{"formula": "nickel monosilicide (NiSi)", "sg": "Pnma", "case": "Fᵢ diffusion, along the migration path, F displaces a host Si atom and occupies its site", "xc": "r2SCAN+rVV10 on rescaled r2SCAN geometries", "remark": "not checked against measurements", "migration energy E_m along [010] excluding zero-point energy [eV]": 0.66, "diffusion barrier along [010] with r2SCAN zero-point correction [eV]": 0.63}
{"formula": "titanium monosilicide (TiSi)", "sg": "Pnma", "case": "Oᵢ diffusion", "xc": "PBEsol on rescaled r2SCAN geometries", "remark": "not checked against measurements", "migration energy E_m along [010] excluding zero-point energy [eV]": 0.78, "diffusion barrier along [010] with r2SCAN zero-point correction [eV]": 0.79}
{"formula": "dinickel silicide (Ni₂Si)", "sg": "Pnma", "case": "Oᵢ diffusion", "xc": "DFT (r2SCAN)", "remark": "not checked against measurements", "migration energy E_m along [010] excluding zero-point energy [eV]": 1.05, "energy barrier to diffusion along [010] with zero-point correction [eV]": 1.05}
{"formula": "IrSi", "sg": "Pnma", "case": "N migration by the interstitial mechanism", "xc": "r2SCAN+rVV10 on rescaled r2SCAN geometries", "remark": "not checked against measurements; reaching this path from the most stable site may cost more", "migration energy E_m along [010] excluding zero-point energy [eV]": 1.23, "diffusion barrier along [010] with r2SCAN zero-point correction [eV]": 1.19}
{"formula": "rhodium silicide (RhSi)", "sg": "Pnma", "case": "Nᵢ diffusion", "xc": "r2SCAN+rVV10 on rescaled r2SCAN geometries", "remark": "not checked against measurements", "migration energy E_m along [010] excluding zero-point energy [eV]": 0.89, "diffusion barrier along [010] with r2SCAN zero-point correction [eV]": 0.86}